Compound	Space group	Functional	Enthalpy of formation [eV/atom]	experiment
Hf$_{8}$Cd$_{2}$Al$_{2}$N$_{5}$	P$\bar{3}$m1, No. 164	r2SCAN	-1.2	-
SrPbCdF6	P-3m1	r²SCAN+rVV10	-3.1	-
Zr$_{4}$GaPbC$_{2}$	P$\bar{6}$m2, No. 187	r2SCAN	-0.8	-
KSn$_{2}$Sb$_{2}$	R$\bar{3}$m, No. 166	r²SCAN+rVV10	-0.3	-
CdGeP$_{2}$ chalcopyrite	-	r2SCAN	-0.2	formation enthalpy = -97.2 kJ/mol
La$_{2}$Ir	R$\bar{3}$m, No. 166	r2SCAN	-0.7	-
HfNb$_{2}$O$_{6}$	P4$_{2}$/mnm, No. 136	r2SCAN	-3.1	-
GeB$_{3}$O$_{6}$	Pa$\bar{3}$, No. 205	r2SCAN	-2.3	-
Ti$_{4}$W$_{6}$O$_{25}$	Cmcm, No. 63	r2SCAN	-2.6	-
SrMnSiO$_{5}$	C2/c, No. 15	r2SCAN	-2.8	-
Li$_{3}$I$_{2}$Br	Cmc2$_{1}$, No. 36	HSEsol	-1.5	-
Pr$_{4}$Ni$_{25}$	P6/mmm, No. 191	r2SCAN	-0.1	-
TaAg$_{6}$Al$_{2}$	P4/nmm, No. 129	r2SCAN	-0.1	-
HfOI2	Immm	r2SCAN	-1.9	-
LiAgTe	F-43m	HSEsol	-0.7	-
AcF3	P63/mmc	r2SCAN	-4.6	-
Ba$_{2}$Pd	P$\bar{3}$m1, No. 164	r²SCAN+rVV10	-0.4	-
NiCuBi$_{6}$	Pmn2$_{1}$, No. 31	r2SCAN	0.1	-
BaLa$_{2}$NiO$_{5}$	P$\bar{4}$2$_{1}$m, No. 113	r²SCAN+U	-3.0	-
TaVO$_{5}$	Pnma, No. 62	r²SCAN+U	-2.8	-
CdZnAsI	Pna2$_{1}$, No. 33	r²SCAN+rVV10	-0.4	-
Cu$_{2}$Se$_{3}$	C2, No. 5	r²SCAN+rVV10	-0.1	-
ErNi2B2	C2/c	r2SCAN	-0.6	-
LiMn$_{4}$(PO$_{4}$)$_{3}$	Pnma, No. 62	r²SCAN+U	-2.4	-